Within rev-vdW-DF2//r2SCAN+rVV10, Br adsorbed on clean Cu(111), coverage 1.5 nm⁻² (surface unit cell of 0.66 nm²) (remark: r2SCAN+rVV10 missed its lab check on level shifts) is found to have a work function Φ of 5.04 eV and a ΔΦ relative to the unmodified surface of -0.02 eV. S adsorbed on clean Mo(100), coverage 15.2 nm⁻² (surface unit cell of 0.79 nm²) was studied in r2SCAN+rVV10 (remark: a rebuilt layer, which a real surface needn't reach; r2SCAN+rVV10's magnetism here may be an artefact; this method missed its lab check on level shifts), where its work function Φ equals 5.27 eV and its ΔΦ relative to the unmodified surface equals 1.12 eV. CH3O adsorbed on Al-terminated θ-CuAl2(001) (1.46 nm² surface supercell) was studied in rev-vdW-DF2 (remark: the surface itself rearranges; at best metastable in rev-vdW-DF2), where its work function for an areal density of 8.9 adsorbates per nm² equals 1.83 eV. Within rev-vdW-DF2, an adlayer of CN on Si-terminated TaSi2(10-12) (1.53 nm² cell) is found to have a work function for an areal density of 6.5 adsorbates per nm² of 6.96 eV and a mean Bader charge per adsorbate at 6.5 per nm² of -1.41 e. A substrate-free layer, 2.94 nm thick, parallel to the (111) plane of Pt (Fm-3m) (13 monolayers) was studied in RPBE on rescaled PBEsol geometries (remark: this method missed its lab check on elements' work functions), where its work function Φ equals 5.56 eV. Within DFT (r2SCAN), an unsupported Ø 0.86 nm nanowire with [110] axial orientation, made of AlNi (Pm-3m) (20 atoms per unit cell, composition Al10Ni10) (remark: this method missed its lab check on elements' work functions) is found to have a work function Φ of 4.38 eV. an Ag(100) substrate with a pseudomorphic Pd coating (1 atomic layer) was studied in r2SCAN+rVV10, where its Φ equals 5.06 eV, its minimum interatomic distance between the first monolayer and substrate Ag equals 2.78 Å, its q_Bader per atom (first layer) equals -0.12 e, its unsigned Hirshfeld spin moment per atom in the outermost layer equals 0.00 Bohr magnetons and its d-band center of the topmost atomic layer (EF = 0) equals -1.40 eV. Within r2SCAN+rVV10, a full inhibitor layer of butyl(dimethylamino)dimethylsilane (bound by SiMe2(nBu)(NMe2) → SiC8H20N* + ½ H2) on bare Ru(0001) (1.57 nm² cell, 1.9 molecules per nm²) is found to have a work function Φ of 3.06 eV. C2H4 adsorbed on Ir(111) (1.03 nm² surface supercell) was studied in rev-vdW-DF2, where its work function for an areal density of 3.9 adsorbates per nm² equals 4.64 eV, its mean Bader charge per adsorbate at 3.9 per nm² equals -0.17 e, its work function for an areal density of 4.8 adsorbates per nm² equals 4.45 eV, its mean Bader charge per adsorbate at 4.8 per nm² equals -0.17 e, its work function for an areal density of 5.8 adsorbates per nm² equals 4.48 eV and its mean Bader charge per adsorbate at 5.8 per nm² equals -0.21 e. Within rev-vdW-DF2, an adlayer of atomic Br on Si-terminated Mo5Si3(110) (1.01 nm² cell) (remark: the surface itself rearranges) is found to have a work function for an areal density of 9.9 adsorbates per nm² of 5.19 eV and a mean Bader charge per adsorbate at 9.9 per nm² of -0.49 e. Within rev-vdW-DF2//r2SCAN+rVV10, initially bare RuAl(110), after adsorbing 16.0 Cl per nm² (1.00 nm² cell) (remark: a rebuilt layer, which a real surface needn't reach; r2SCAN+rVV10 missed its lab check on level shifts; r2SCAN+rVV10's magnetism here may be an artefact) is found to have a work function Φ of 7.35 eV and a ΔΦ relative to the unmodified surface of 2.42 eV. pseudomorphic Ni on Pt(110) (3 monolayers) was studied in r2SCAN+rVV10 (remark: the slab's magnetism may be an artefact; two layers have merged into one denser, buckled layer), where its Φ equals 4.88 eV, its minimum interatomic distance between the first monolayer and substrate Pt equals 2.48 Å, its q_Bader per atom (first layer) equals 0.25 e, its unsigned Hirshfeld spin moment per atom in the outermost layer equals 0.94 Bohr magnetons and its d-band center of the topmost atomic layer (EF = 0) equals -1.75 eV. Within r2SCAN+rVV10, an Pt(100) substrate with a pseudomorphic Rh coating (3 ML thick) (remark: the program warned about an electronic state) is found to have a Φ of 5.12 eV, a minimum interatomic distance between the first monolayer and substrate Pt of 2.74 Å, a q_Bader per atom (first layer) of 0.10 e, an unsigned Hirshfeld spin moment per atom in the outermost layer of 0.14 Bohr magnetons and a d-band center of the topmost atomic layer (EF = 0) of -1.64 eV. an adlayer of ScCp on Al/Sc-terminated Al3Sc(111) (1.16 nm² surface supercell) was studied in rev-vdW-DF2, where its work function for an areal density of 0.9 adsorbates per nm² equals 3.83 eV, its mean Bader charge per adsorbate at 0.9 per nm² equals 0.76 e, its work function for an areal density of 1.7 adsorbates per nm² equals 3.54 eV, its mean Bader charge per adsorbate at 1.7 per nm² equals 0.65 e, its work function for an areal density of 2.6 adsorbates per nm² equals 3.83 eV and its mean Bader charge per adsorbate at 2.6 per nm² equals 0.72 e. Within rev-vdW-DF2, an adlayer of acac on Si-terminated NiSi2(111) (1.15 nm² cell, acac: acetylacetonate) is found to have a work function for an areal density of 0.9 adsorbates per nm² of 3.65 eV, a mean Bader charge per adsorbate at 0.9 per nm² of -1.06 e, a work function for an areal density of 1.7 adsorbates per nm² of 3.21 eV, a mean Bader charge per adsorbate at 1.7 per nm² of -1.16 e, a work function for an areal density of 2.6 adsorbates per nm² of 2.93 eV and a mean Bader charge per adsorbate at 2.6 per nm² of -1.19 e. A free-standing 1.49 nm thick (001) film of TiSi2 (Fddd) (with a the shortest axis and c the longest, 7 atomic layers) was studied in DFT (r2SCAN) (remark: this method missed its lab check on elements' work functions), where its work function Φ equals 3.63 eV. A free-standing 1.02 nm diameter [001] nanowire of MoSi2 (I4/mmm) (48 atoms per repeat, as Mo16Si32) was studied in DFT (r2SCAN) (remark: this method missed its lab check on elements' work functions), where its work function Φ equals 4.33 eV. Within rev-vdW-DF2//r2SCAN+rVV10, Cl-adsorbed NiSi(010) (14.2 atoms/nm² on the bare surface, Pnma setting with b shortest) (surface unit cell of 1.13 nm²) (remark: a rebuilt layer, which a real surface needn't reach; the starting surface has a lower form) is found to have a work function Φ of 4.79 eV and a ΔΦ relative to the unmodified surface of -0.08 eV. Within r2SCAN+rVV10, a full inhibitor layer of butanal (bound by butanal → C4H7O* + ½ H2) on clean Co(0001) surface (inhibitor coverage 6.1 nm⁻² (molecules), 1.47 nm² cell) is found to have a work function Φ of 3.51 eV. CN adlayer/β-Mo2N(001) (Mo/N-terminated) (1.08 nm² surface supercell) was studied in rev-vdW-DF2 (remark: the surface itself rearranges), where its work function for an areal density of 10.2 adsorbates per nm² equals 8.07 eV, its mean Bader charge per adsorbate at 10.2 per nm² equals -0.87 e, its work function for an areal density of 11.1 adsorbates per nm² equals 8.65 eV, its mean Bader charge per adsorbate at 11.1 per nm² equals -0.82 e, its work function for an areal density of 13.0 adsorbates per nm² equals 8.70 eV and its mean Bader charge per adsorbate at 13.0 per nm² equals -0.82 e. A free-standing 0.78 nm diameter [100] nanowire of CoSi (P213) (20 atoms per repeat, as Co10Si10) was studied in RPBE on rescaled r2SCAN geometries (remark: this method missed its lab check on elements' work functions), where its work function Φ equals 4.47 eV. An unsupported Ø 0.58 nm nanowire with [010] axial orientation, made of RhSi (Pnma) (6 atoms per unit cell, composition Rh3Si3) was studied in PBEsol on rescaled r2SCAN geometries (remark: this method missed its lab check on elements' work functions), where its work function Φ equals 4.34 eV. Within rev-vdW-DF2, layer of C adatoms on the (0001) surface of Ti5Si3 with mixed Si-Ti termination (1.44 nm² surface supercell) is found to have a work function for an areal density of 2.1 adsorbates per nm² of 4.58 eV and a mean Bader charge per adsorbate at 2.1 per nm² of -1.91 e. Within rev-vdW-DF2, an adlayer of atomic Nb on Si-terminated NbSi2(10-12) (1.53 nm² cell) is found to have a work function for an areal density of 0.7 adsorbates per nm² of 4.56 eV and a mean Bader charge per adsorbate at 0.7 per nm² of 0.64 e. Within DFT (r2SCAN), a substrate-free layer, 0.47 nm thick, parallel to the (110) plane of Ta (Im-3m) (2 monolayers) (remark: this method missed its lab check on elements' work functions) is found to have a work function Φ of 4.67 eV. layer of N adatoms on the (110) surface of IrAl with mixed Al-Ir termination (1.02 nm² surface supercell) was studied in rev-vdW-DF2, where its work function for an areal density of 1.0 adsorbates per nm² equals 5.14 eV, its mean Bader charge per adsorbate at 1.0 per nm² equals -1.67 e, its work function for an areal density of 3.9 adsorbates per nm² equals 5.21 eV and its mean Bader charge per adsorbate at 3.9 per nm² equals -1.68 e. layer of P adatoms on the (110) surface of RhAl with mixed Al-Rh termination (1.01 nm² surface supercell) was studied in rev-vdW-DF2, where its work function for an areal density of 1.0 adsorbates per nm² equals 5.14 eV, its mean Bader charge per adsorbate at 1.0 per nm² equals -1.04 e, its work function for an areal density of 4.0 adsorbates per nm² equals 5.32 eV, its mean Bader charge per adsorbate at 4.0 per nm² equals -0.37 e, its work function for an areal density of 5.9 adsorbates per nm² equals 5.18 eV and its mean Bader charge per adsorbate at 5.9 per nm² equals -0.24 e. an adlayer of MeCp on Hf/N-terminated HfN(100) (1.54 nm² surface supercell) was studied in rev-vdW-DF2 (remark: the program warned about an electronic state), where its work function for an areal density of 3.9 adsorbates per nm² equals 3.87 eV, its mean Bader charge per adsorbate at 3.9 per nm² equals -0.62 e, its work function for an areal density of 4.5 adsorbates per nm² equals 3.98 eV and its mean Bader charge per adsorbate at 4.5 per nm² equals -0.59 e. Within RPBE//r2SCAN+rVV10, O adsorbed on clean Al(111), coverage 14.5 nm⁻² (surface unit cell of 0.83 nm²) (remark: r2SCAN+rVV10 missed its lab check on level shifts) is found to have a work function Φ of 4.72 eV and a ΔΦ relative to the unmodified surface of 0.70 eV. F/c-TaN(100) (cubic phase) with 10.4 F atoms nm⁻² adsorbed on the originally clean surface (surface unit cell of 0.77 nm²) was studied in RPBE//r2SCAN+rVV10 (remark: r2SCAN+rVV10's magnetism here may be an artefact; the slab may be too thin; the starting surface has a lower form), where its work function Φ equals 6.73 eV and its ΔΦ relative to the unmodified surface equals 3.79 eV. Within r2SCAN+rVV10, an osmium film strained to the in-plane lattice constant of bare cubic TaN(100) (2 ML thick) (remark: includes a change of the substrate itself; a form with a torn or sheared substrate is lower; a soft, vacancy-free slab, unlike the real crystal; the slab's layers can slide, which moves energies by 0.2 eV) is found to have a Φ of 5.16 eV, a minimum interatomic distance between the first monolayer and substrate N of 2.10 Å, a q_Bader per atom (first layer) of -0.16 e, an unsigned Hirshfeld spin moment per atom in the outermost layer of 0.88 Bohr magnetons and a d-band center of the topmost atomic layer (EF = 0) of -1.52 eV. lone sodium adatom on suspended monolayer 1H-TaS2 with a tantalum monovacancy (adsorption configuration, supercell of 47 atoms excluding the adatom) was studied in rev-vdW-DF2, where its WF, atom side equals 4.95 eV.